[rev-vdW-DF2] solid Ti(C5Me5)(C3H3N2)3 (C3H3N2 has SMILES c1cn[n-]c1), molecular crystal, space group C2/c, Z = 4 in the primitive cell: mean r(Ti–N) = 2.077 angstrom, mean r(Ti–C) = 2.382 angstrom, closest intermolecular N···H contact = 2.35 angstrom, shortest nonbonded H...H distance between molecules = 2.10 angstrom, closest intermolecular C···H contact = 2.70 angstrom, closest intermolecular Ti···C contact = 3.90 angstrom
[rev-vdW-DF2] solid Ti(C13H14Si)(NMe2)2 (C13H14Si has SMILES c1c[cH-]c([Si]2(c3cc[cH-]c3)CCC2)c1), hypothetical P-1 molecular crystal with 2 formula units in the primitive cell, packing taken from the Zr analog: mean r(Ti–N) = 1.984 angstrom, mean r(Ti–C) = 2.479 angstrom, closest intermolecular C···H contact = 2.64 angstrom, shortest nonbonded H...H distance between molecules = 2.18 angstrom, shortest nonbonded C...C distance between molecules = 3.42 angstrom